When 1T-TiSeS is calculated with SCAN, the calculated band gap is 0.00 eV. We ran rVV10 on monoclinic HfMoSe₄ (Cm) and found that its calculated band gap is 0.00 eV.